Computed values

crystal; case; method; remark; result
GaN(0001), with NH2 on three in four of the top Ga atoms and NH3 on the rest, after adsorbing 5.7 HF per nm²; reaction HF(g) → HF(surface, split or whole), 1.05 nm² cell; HSE06//r2SCAN+rVV10; "not checked against measurements; the polar slab has an unscreened field"; "mean ΔE_rxn from zero up to this coverage -1.29 eV; coverage-averaged reaction energy, 3.8 nm⁻² → this coverage -1.19 eV"
initially bare α-quartz SiO2(0001), closed by siloxane bridges, after replacing 0.7 O per nm² by S; reaction O(surface) + H2S(g) → S(surface) + H2O(g), 1.44 nm² supercell; HSE06//r2SCAN+rVV10; not checked against measurements; mean ΔE_rxn from zero up to this coverage 1.67 eV